Computed values

Formula & Case & Functional & Remark & E_b(N) at constant q = 0 (vs. free N atom, E_b > 0 means bound) [eV] \\
\hline
oxygen-vacancy–nitrogen complex near the interface of an amorphous Al2O3 film on amorphous InGaZnO4 & 6.4 Å into the amorphous InGaZnO4 from interface 1 & r2SCAN & one site in one model; not checked against measurements & 3.32 \\